Simulation summary

baddeleyite-type TaNO (110) surface, 7.0 Å thick film
functional: DFT (LDA)
E_vac − E_CBM: 3.87 eV

Ba4LaO5 (I4), (100) surface, 17.1 Å film
functional: WC
electronic DOS in a window of about ±0.2 eV centered on the Fermi energy: 0.254 states/eV per atom

stannite Cu2HgGeS4 (I-42m), V substituting for Ge, 1 in 4
functional: DFT (r2SCAN)
total magnetic moment per cell: 0.999 μB
highest spin magnetic moment among all atomic sites: 1.252 μB

ZrS2 (P6_3mc), sulfur-site chlorine (Cl_S) (site 1 of 2), 1 out of 16
functional: HSE06+D3(BJ)
remark: doubtful
total magnetic moment per cell: 0.500 μB
highest spin magnetic moment among all atomic sites: 0.062 μB

Ta2AlLaO8 (Cm), neutral tantalum monovacancy (V_Ta) (site 1 of 2), 24-atom simulation cell
functional: HISS
calculated maximum gap around the Fermi energy: 2.641 eV
calculated E_gap (HOMO-LUMO): 2.607 eV
total magnetic moment per cell: 1 μB
highest spin magnetic moment among all atomic sites: 0.778 μB

CaMg6Y2 (P6/mmm)
functional: r²SCAN-L
remark: doubtful: it includes the strain energy of another functional's geometry
E_form: -0.06 eV per atom

Mo3V2Nb4 (P-3m1)
functional: DFT (r2SCAN)
volume per atom: 16.1 Å^3/atom

Au4Pt4Zr (I4/mmm)
functional: MACE-MPA-0 (machine-learned potential)
E_form: -0.32 eV per atom

D019 SnFe3, iron-site chromium (Cr_Fe), 1 out of 18
functional: DFT (r2SCAN)
ΔE_sub: 0.79 eV

Sn3Ge4Si5 (Pm), silicon-site lead (Pb_Si) (site 3 of 5), 1 out of 10
functional: PET-OMat-S (machine-learned potential)
ΔE_sub: 0.71 eV

Cs2SiH6 (110) surface (Fm-3m), 8.9 Å thick film
functional: HISS+SOC
calculated bandgap: 3.63 eV

Cs2SeCl6 (110) surface (Fm-3m), 10.9 Å thick film
functional: hybrid DFT (HSE06)
IP: 7.17 eV

Ca2SnO4 (Pbam), (100) surface, 8.6 Å film
functional: DFT (r2SCAN)
E_vac − E_CBM: 3.67 eV

Ni4MgP2 (P4_2/mnm), neutral nickel-on-magnesium antisite defect (Ni_Mg), vs. pure elements, 28 atoms/cell
functional: DFT (r2SCAN)
formation energy: 1.39 eV

GaIn2BAs4 (Pmm2), arsenic-site sulfur (S_As) (next to 2 B), 1 out of 16
functional: DFT (r2SCAN)
cell length a: 4.067 Å
lattice parameter b: 7.915 Å
lattice constant c: 5.731 Å
doped-site bond distance d_avg, averaged over the 2 nearest neighbours: 2.249 Å
relative change in mean atomic volume: 0.665 %

Ga2Y8InMg5 (Cmmm), near pair
functional: DFT (r2SCAN)
electronic DOS in a window of about ±0.4 eV centered on the Fermi energy: 0.741 states/eV per atom
energy of the pair relative to the two isolated defects: 0.138 eV

CaC2N2S2 (P-1), calcium-site indium (In_Ca), 1 out of 6
functional: DFT (r2SCAN)
total magnetic moment per cell: 1 μB
highest spin magnetic moment among all atomic sites: 0.315 μB

Zn3Au2Sc2 (C2/m), neutral scandium monovacancy (V_Sc), 28-atom simulation cell
functional: r²SCAN+SOC
electronic DOS in a window of about ±0.4 eV centered on the Fermi energy: 0.509 states/eV per atom

MoVSe2Te2 (P3m1), W substituting for Mo, 1 in 4
functional: rVV10
electronic DOS in a window of about ±0.4 eV centered on the Fermi energy: 0.301 states/eV per atom
spin polarization around the Fermi energy: -25.76 %
total magnetic moment per cell: 3.446 μB
highest spin magnetic moment among all atomic sites: 0.865 μB

AlN, aluminum-site palladium (Pd_Al), 1 out of 36
functional: hybrid DFT (HSE06)
remark: doubtful: it includes the strain energy of another functional's geometry
ΔE_sub: 7.33 eV

B2 TiRu (Pm-3m)
functional: optB88-vdW
electronic DOS in a window of about ±0.4 eV centered on the Fermi energy: 0.325 states/eV per atom

CdSiN2 (I-42d), silicon-site boron (B_Si), 1 out of 8
functional: DFT (r2SCAN)
ΔE_sub: 3.70 eV

SnGe6Si (Pm), silicon-site phosphorus (P_Si), with 25% phosphorus
functional: DFT (r2SCAN)
calculated E_gap (HOMO-LUMO): 0.000 eV

Ru3Nb2Ti (10-10) surface (P-3m1), 7.6 Å thick film
functional: DFT-PBEsol
work function Φ: 3.96 eV

W, substitutional antimony dopant (Sb_W), 1 out of 32
functional: hybrid DFT (HSE06)
electronic DOS in a window of about ±0.4 eV centered on the Fermi energy: 0.342 states/eV per atom

Al4NiIrRu2 (R-3m), neutral iridium monovacancy (V_Ir), vs. pure elements, 32 atoms/cell
functional: DFT (r2SCAN)
formation energy: 2.91 eV

Fe4ZrHf3 (110) surface (P4/mmm), 4.4 Å thick film
functional: MACE-MPA-0 (machine-learned potential)
specific surface energy: 1.88 J m-2

Mn4BrClI10 (Imm2)
functional: r²SCAN+rVV10
remark: doubtful: the cell and its end members may not have kept one structure
mixing energy relative to Mn2ClI5 and Mn2BrI5 in the Amm2 structure: -0.176 meV per atom

Ba4As (I4/m), barium-site europium (Eu_Ba), 1 out of 20
functional: HISS
electronic DOS in a window of about ±0.4 eV centered on the Fermi energy: 0.728 states/eV per atom
spin polarization around the Fermi energy: 1.54 %
total magnetic moment per cell: 6.481 μB
highest spin magnetic moment among all atomic sites: 7.040 μB

PdLaGeN (100) surface (P4/nmm), 7.9 Å thick film
functional: DFT-PBEsol
electronic DOS in a window of about ±0.2 eV centered on the Fermi energy: 0.513 states/eV per atom

Zr3AlN (Cmcm), Ti substituting for Zr (14-fold site), 1 in 18
functional: optPBE-vdW
electronic DOS in a window of about ±0.4 eV centered on the Fermi energy: 0.652 states/eV per atom

Cu6Ni5Rh (P2/m), nickel-site aluminum (Al_Ni) (next to 8 Cu and 4 Ni), 1 out of 10
functional: DFT (r2SCAN)
electronic DOS in a window of about ±0.4 eV centered on the Fermi energy: 1.048 states/eV per atom
spin polarization around the Fermi energy: -38.95 %
total magnetic moment per cell: 4.057 μB
highest spin magnetic moment among all atomic sites: 0.630 μB